First-principles data

r²SCAN+rVV10 with HSE06 band edges predicts that MoSe₂(0001) [P6₃/mmc] on top of RbN₃(112) [I4/mcm] has a valence band offset (MoSe₂ relative to RbN₃) of 0.42 eV and a conduction band offset (MoSe₂ relative to RbN₃) of -3.74 eV.
a dielectric-dependent hybrid+SOC gives β-Ga₂O₃/β-Al₀.₅In₀.₂₅Ga₁.₂₅O₃, pseudomorphic on β-In₀.₂₅Ga₁.₇₅O₃(010) (remark: this method failed a lab check: barrier for holes) a valence band offset (β-Ga₂O₃ relative to β-Al₀.₅In₀.₂₅Ga₁.₂₅O₃) of -0.043 eV.